First-principles data

Compound	Space group	Method	Remark	Direct absorption onset at α = 1 μm⁻¹ [eV]	Computed E_onset − E_g [eV]	Direct absorption onset at α = 10 μm⁻¹ [eV]	Linear absorption coefficient (direct transitions, 589 nm) [per μm]	Photovoltaic efficiency limit of a 0.5 μm film from direct optical transitions [%]
monoclinic C5H5NS	P21/c	r2SCAN+rVV10 shifted to the HSE06 gap	-	3.37	0.11	3.46	0.00	1.8
monoclinic PtCoCl6	C2/c	r2SCAN+U+rVV10 shifted to the HSE06 gap	-	3.23	0.09	3.44	0.00	2.6
tetragonal Pa2SrCs2O7	I4/mmm	r2SCAN shifted to the HSE06 gap	-	5.45	0.39	5.97	0.00	0.0
trigonal Nb3TiLaBa4O15	P3m1	r2SCAN shifted to the HSE06 gap	-	4.44	0.27	4.64	0.00	0.0
monoclinic C4H8Cl2NpO3	C2/c	r2SCAN+rVV10 shifted to the HSE06 gap	-	3.41	0.37	3.55	0.00	1.5
rhombohedral InSmRb2I6	R3	r2SCAN+rVV10 shifted to the HSE06 gap	4f levels left out	3.07	0.02	3.28	0.00	3.6
triclinic C30H28B2N2O4	P-1	r2SCAN+rVV10 shifted to the HSE06 gap	-	3.38	0.02	3.41	0.00	1.8
tetragonal VRb2Br4	I4/mmm	r2SCAN+U+rVV10 shifted to the HSE06 gap	-	5.23	1.45	5.45	0.00	0.0
monoclinic Zn2O2F4	C2/m	r2SCAN+rVV10 shifted to the HSE06 gap	-	4.77	0.21	5.13	0.00	0.0
monoclinic C7H5N	Pc	r2SCAN+rVV10 shifted to the HSE06 gap	-	4.59	0.14	4.71	0.00	0.0
monoclinic C16H17NO	P21	r2SCAN+rVV10 shifted to the HSE06 gap	-	5.07	0.05	5.63	0.00	0.0
trigonal InPbNaCl6	P-31c	r2SCAN+rVV10 shifted to the HSE06 gap	-	4.26	0.20	4.32	0.00	0.0
orthorhombic Ta2Bi2BaO9	Cmc21	r2SCAN shifted to the HSE06 gap	-	4.72	0.97	5.10	0.00	0.0
triclinic NaSb5O8	P-1	r2SCAN shifted to the HSE06 gap	-	3.73	0.09	4.12	0.00	0.4
trigonal MgTlRbCl6	P312	r2SCAN+rVV10 shifted to the HSE06 gap	-	3.79	0.08	4.07	0.00	0.3
Cs2BaCeO4	P2/m	r2SCAN shifted to the HSE06 gap	-	3.94	0.37	4.28	0.00	0.1